crystal & system & functional & remark & Gibbs energy of the reactant complex relative to the separated reactants (25 °C) [kJ/mol] & Gibbs energy of the first transition state relative to the separated reactants (Sn-O forms and Sn-O breaks, 25 °C) [kJ/mol] & Gibbs energy of the intermediate relative to the separated reactants (with the bond whole and a new group other than water on the metal, 25 °C) [kJ/mol] & Gibbs energy of the product complex relative to the separated reactants (25 °C) [kJ/mol] \\
\hline
Sn–O bond-breaking reaction of H$_{3}$PO$_{4}$ with the Sn(CH$_{3}$)$_{2}$(OH)-OSn(OH)$_{2}$CH$_{3}$ cluster (Sn-oxo photoresist model) in water & microsolvated by 3 extra waters, 1 mol/L etchant, metal binds the entering ligand first & ωB97M-V/SMD//B3LYP-D4 & this method missed its lab check; includes the metal's uptake of water; the metal may hold too few waters; forms with a further bridge, which can be much lower, were left out & -36.6 & -21.3 & -48.1 & -39.2 \\